Computed values

r2SCAN+U predicts that Mg$_3$MnFe$_4$Mo$_4$O$_{16}$ (P2, No. 3) has a μ₀M (noncollinearity allowed) of 0.22 T and a net magnetization per magnetic atom after relaxation of the spin directions of 0.67 μB.
r2SCAN+U gives CoIrO$_3$ (P$\bar{1}$, No. 2) a magnetic moment of 0.00 μ_B/atom.
r2SCAN meta-GGA predicts that CrGe$_3$ (Pmma, No. 51) has a ρ$_{calc}$ of 5.39 g/cc, a formation energy with respect to competing phases of 97 meV/atom, a cohesive energy E$_c$ of 3.69 eV atom⁻¹ and a total DOS at the Fermi energy of 0.06 per eV per atom.
r2SCAN meta-GGA gives Ta5Re2Os8Al5 (I4/mmm) a ρ$_{calc}$ of 16.33 g/cc, a formation energy with respect to competing phases of 36 meV/atom, a cohesive energy E$_c$ of 7.47 eV atom⁻¹ and a total DOS at the Fermi energy of 0.29 per eV per atom.
r2SCAN+rVV10 predicts that TaCo$_2$As$_3$ (P$\bar{6}$m2, No. 187) has a computed band-gap energy of 0.00 eV.
r2SCAN meta-GGA predicts that Ir$_2$O$_3$ (Ia$\bar{3}$, No. 206) has a mean atomic volume of 11.3 A^3/atom.
r2SCAN meta-GGA gives Co$_3$S$_4$ (Fd$\bar{3}$m, No. 227) a maximum magnetic moment on an individual atom of 2.00 μB, a magnetization of 0.00 T and a ferromagnetic stabilization energy relative to the lowest competing magnetic order of -128 meV per magnetic atom.
r2SCAN+U predicts that Ni$_2$Hf$_2$Ti$_3$O$_{12}$ (Pc, No. 7) has a mean atomic volume of 11.0 A^3/atom.
r2SCAN meta-GGA gives Hf$_2$CuSi$_3$ (Amm2, No. 38) a mean atomic volume of 16.0 A^3/atom.
HSE06 hybrid DFT gives B$_{24}$C$_3$O$_2$ (Cm, No. 8) a computed minimum direct band gap of 3.72 eV.
r2SCAN+U predicts that HfO$_2$ (P$\bar{3}$1m, No. 162) has a ΔE$_f$ of -3.76 eV atom⁻¹. In the lab, HfO2 (phase not stated) shows a formation enthalpy of -271.5 kcal/mol (298 K).
r2SCAN meta-GGA gives Ta$_2$N (I4$_1$/amd, No. 141) a mean atomic volume of 13.2 A^3/atom.